Calculated properties

PBEsol ΔSCF on r²SCAN geometries predicts that a missing O atom neighboring Ta at the Zr position (VO–TaZr) in monoclinic ZrO2 (P21/c) (charge -3, on the O site with 3 Zr at 2.05 to 2.16 Å, atom: Ta with 4 O at 2.03 to 2.17 Å and 2 Zr at 2.77 to 2.83 Å, part of the defect) (remark: such values missed their lab check, which had only other elements; the frozen core may make Ta's shifts 10 to 20% too large; less sure, as charge may have moved towards the hole) has a Ta 4f core-level shift with respect to Ta_Zr in the +1 charge state of -4.46 eV.